First-principles data

At the DFT-r2SCAN level, a PtCu4(110) slab (I4/mmm, no. 139) (7.7 Å film) shows a D(E) averaged from about 0.2 eV below to about 0.2 eV above E_F of 0.371 states/eV per atom.
According to PBEsol+D3(BJ), a Be2HgZnSe4(010) slab (Cm, no. 8) (9.7 Å film) has a calculated E_g^dir of 1.643 eV.
At the DFT-HSE06 level, a neutral Al vacancy in HfTaAl4 (F-43m) (24-atom cell, from the pure elements) (remark: doubtful: it includes the strain energy of another functional's geometry) shows an E_f of 0.28 eV.
At the DFT-r2SCAN level, a neutral Pt monovacancy (VPt) in Pt2CuGa (I4/mmm, no. 139) (32-atom cell) shows an average outward relaxation of the first-neighbor shell around the defect of -0.056 Å and a max. displacement of host atoms of 0.085 Å.
According to DFT-r2SCAN, Ga substituting for Pd in A15 V3Pd (Pm-3n) (12.5% Ga) has a lattice parameter along the a axis of 4.776 Å, an average distance from the dopant site to its 12 nearest neighbors of 2.629 Å and a volume change per atom of -0.343 %.
According to DFT (LDA), a neutral Pb monovacancy (VPb) in Cs2AgPbCl6 (I4/m, no. 87) (40-atom cell, from the pure elements) (remark: doubtful: it includes the strain energy of another functional's geometry) has an E_f of 3.73 eV.
At the vdW-DF-cx level, La3Pt2Si4 (C2/m, no. 12) shows a D(E) averaged from about 0.2 eV below to about 0.2 eV above E_F of 0.588 states/eV per atom.
According to DFT-r2SCAN, a Hf3RhCo2Al3(10-10) slab (P-62m, no. 189) (5.9 Å film) (remark: doubtful) has a D(E) averaged from about 0.2 eV below to about 0.2 eV above E_F of 0.853 states/eV per atom.
At the r2SCAN+SOC level, a ullmannite-type IrBiTe(001) slab (6.5 Å film) shows a calculated electronic band gap of 0.29 eV.
According to LAK, neutral antisite Nb on the W sublattice (NbW) in NbWMo6 (P4/mmm, no. 123) (32-atom cell, from the pure elements) (remark: doubtful: it includes the strain energy of another functional's geometry) has an E_f of -0.12 eV.
According to DFT (LDA), an InGa2As2Sb(100) slab (I-4m2, no. 119) (8.4 Å film) (remark: doubtful: it includes the strain energy of another functional's geometry) has a surface energy γ of 0.69 J/m^2.
According to PET-MAD-S 1.6 (machine-learned potential), a freestanding sheet of tin selenide (P21/m, no. 11) (1 layer) (remark: doubtful: it includes the strain energy of another functional's geometry) has a formation energy of -0.36 eV/atom.
According to DFT-HSE06, neutral antisite Te on the Ga sublattice (TeGa) (site 1 of 2) in In5Ga3Te8 (I4/mmm, no. 139) (32-atom cell, from the pure elements) (remark: doubtful: it includes the strain energy of another functional's geometry) has an E_f of 0.67 eV.
According to DFT-PBEsol, La8Si5As (I-4, no. 82) has a D(E) averaged from about 0.4 eV below to about 0.4 eV above E_F of 0.675 states/eV per atom.
According to vdW-DF2, P incorporated on the S sublattice (PS) (next to 1 Ba and 5 Sr) in BaSr3S4 (Cmmm, no. 65) (1 in 16) has a total magnetic moment per cell of 0.997 μB.
According to DFT-PBEsol, Ba2La2SbAs (Cmcm, no. 63) (remark: doubtful: it relaxed to a cell whose proportions differ from the given one's by over 8%) has a formation energy of -0.92 eV/atom.
At the BLYP level, the (100) surface of Cu2GeSSe2 (Imm2) (11.7 Å film) shows a calculated electronic band gap of 0.00 eV.
At the DFT-HSE06 level, a Cd3ZnS3Se(010) slab (Cm, no. 8) (8.1 Å film) shows a ⟨d_NN⟩ of 2.417 Å, a vertical distance between the film's topmost and bottommost nuclei of 6.745 Å and a minimum atomic pair distance r_min of 2.271 Å.
At the DFT-r2SCAN level, MgYNi2Si2 (P-3m1) shows an atomic volume of 15.6 A^3/atom.
According to PET-OMAD-S (machine-learned potential), Ti4WGe3 (I4/mcm, no. 140) has a polycrystalline shear modulus in the Voigt-Reuss-Hill approximation of 63.57 GPa, a modulus of elasticity (Hill average) of 167.4 GPa, a c11 of 291.0 GPa, a c12 of 102.9 GPa, a c13 of 77.20 GPa and a c33 of 276.0 GPa.
According to HSE06@PBE, a freestanding sheet of WMoSSe3 (P21/m, no. 11) (2 layers) has an ionisation energy of 5.05 eV.
According to MEAM (force field), MnFeCo20Ni2 (Amm2, no. 38) has a v_t (polycrystal) of 3.102 km/s and a Debye temperature from elastic wave velocities of 463.4 K.
At the PET-OMat-S (machine-learned potential) level, V2AlN (R-3m, no. 166) shows a lowest ω_opt(Γ) (< 0 if imaginary) of 164.3 1/cm.
According to DFT-r2SCAN, Ga incorporated on the Al sublattice (GaAl) in YPd5Al2 (Fmmm, no. 69) (1 in 8) has a ΔE_sub of 0.65 eV.
At the DFT (LDA) level, a strontium selenite(100) slab (P21/m, no. 11) (4.2 Å film) shows an electron affinity of 1.88 eV.
At the HSE03 level, SrCuZnGe2 (P4/nmm, no. 129) (remark: doubtful) shows a D(E) averaged from about 0.2 eV below to about 0.2 eV above E_F of 0.263 states/eV per atom.
According to SevenNet-l3i5 (machine-learned potential), a neutral Hf vacancy in MgHfRh4Zn2 (P4/mmm) (32-atom cell, from the pure elements) has an E_f of 4.66 eV.
According to DFT-HSE06, Zn incorporated on the In sublattice (ZnIn) in chalcopyrite InGaSb2 (1 in 8) has a calculated widest band gap in the vicinity of the Fermi level of 0.571 eV and a calculated energy gap between occupied and unoccupied states of 0.000 eV. Experimentally, undoped Ga0.5In0.5Sb (alloy, F-43m) has a band gap of 0.34 eV.
According to HSE12, Ca incorporated on the Y sublattice (CaY) (14-fold site) in Y6AuAg5 (P2/m, no. 10) (1 in 12) has a D(E) averaged from about 0.4 eV below to about 0.4 eV above E_F of 0.513 states/eV per atom.
According to DFT-r2SCAN, LiPd2 (Fd-3m, no. 227) has a lattice parameter along the a axis of 7.341 Å.
At the DFT-PBEsol level, a chrome carbide(110) slab (Cmcm, no. 63) (10.7 Å film) shows a surface energy γ of 3.36 J/m^2.
At the DFT-PBEsol level, PtCoCu2 (I-4m2, no. 119) shows an atomic volume of 12.2 A^3/atom.